First-principles data

When ZnScInSe3 [Cmcm, no. 63] is calculated with r2SCAN+rVV10, the E_form is -1.15 eV/atom.

We ran r2SCAN+rVV10 on CaH2Cl6 [C2/c] and found that its E_form is -1.21 eV/atom.

We ran r2SCAN meta-GGA on AgPtIO6 [P-31c] and found that its E_form is -0.38 eV/atom.

We ran r2SCAN meta-GGA on Y6ZnSi2 [Immm, no. 71] and found that its E_form is -0.53 eV/atom.